First-principles data

Al₃As₂P (space group Imm2, No. 44); GFN1-xTB (tight binding); B_0: 68 GPa
C₂Ge₂HfSi₃ (space group Cm, No. 8); MACE-MPA-0 (machine-learned potential); B_0: 106 GPa
antiperovskite AlCSc₃; PBEsol; B_0: 106 GPa
Mg₄N₄V (space group P-43m, No. 215); MACE-MPA-0 (machine-learned potential); B_0: 128 GPa
AlHf (space group P4/mmm, No. 123); PBEsol; B_0: 115 GPa
CoGe₃Pd₃Si (space group Pm, No. 6); MACE-MPA-0 (machine-learned potential); B_0: 130 GPa
NbAl (space group Cmmm); r2SCAN; B_0: 154 GPa
YSc2AlN4 (space group I4/mmm); PET-OMat-S (machine-learned potential); B_0: 185 GPa